{"compound": "Sr₂PtO₄", "space_group": "Pbca", "system": "gap: HSE06, wavelength: 589, thickness: 500", "method": "r2SCAN with independent particles and HSE06's gap, where absorption reaches 1 per μm", "photon energy at α = 1 × 10⁴ cm⁻¹ [eV]": 2.24}
{"compound": "La₁₆Ni₇VO₂₄F₁₆", "space_group": "P1̄", "system": "gap: own, wavelength: 589, thickness: 500", "method": "r2SCAN+U with independent particles and r2SCAN+U's gap, where absorption reaches 1 per μm", "remark": "1.95 eV above the gap", "photon energy at α = 1 × 10⁴ cm⁻¹ [eV]": 3.15}
{"compound": "Ca₁₄Ac₇P₆NI₂₈", "space_group": "P3", "system": "gap: HSE06, wavelength: 589, thickness: 500", "method": "r2SCAN with independent particles and HSE06's gap, where absorption reaches 1 per μm", "remark": "by direct transitions alone, 0.06 eV above the indirect gap", "photon energy at α = 1 × 10⁴ cm⁻¹ [eV]": 2.96}
{"compound": "takedaite (Ca₃(BO₃)₂)", "system": "gap: HSE06, wavelength: 589, thickness: 500", "method": "r2SCAN with independent particles and HSE06's gap, where absorption reaches 1 per μm", "remark": "0.77 eV above the gap", "photon energy at α = 1 × 10⁴ cm⁻¹ [eV]": 7.52}
{"compound": "LaYO₃", "space_group": "R3̄", "system": "gap: HSE06, wavelength: 589, thickness: 500", "method": "r2SCAN with independent particles and HSE06's gap, where absorption reaches 1 per μm", "photon energy at α = 1 × 10⁴ cm⁻¹ [eV]": 4.85}
{"compound": "Zn₂Fe₃RhO₈", "space_group": "R3̄m", "system": "gap: HSE06, wavelength: 589, thickness: 500", "method": "r2SCAN+U with independent particles and HSE06's gap, where absorption reaches 1 per μm", "photon energy at α = 1 × 10⁴ cm⁻¹ [eV]": 2.54}
{"compound": "Cs₂RbLuH₆", "space_group": "Fm3̄m", "system": "gap: HSE06, wavelength: 589, thickness: 500", "method": "r2SCAN with independent particles and HSE06's gap, where absorption reaches 1 per μm", "photon energy at α = 1 × 10⁴ cm⁻¹ [eV]": 3.96}